Simulation summary

[DFT-r2SCAN] RbK2H3 [Immm] (remark: doubtful): electron effective mass m* = 0.54 m_e